First-principles data

When TlCoCl₃ (thallium cobalt trichloride) (#194) (double counting: following, kelvin: 600) is calculated with PBEsol+DMFT at 600 K, the magnetic-ion contribution to the states at the poorer edge of that gap is 89 %.
When ZnGa4TcTe8 (P-4) (double counting: following, kelvin: 600) is calculated with PBEsol+DMFT at 600 K, the magnetic-ion contribution to the states at the poorer edge of that gap is 33 %.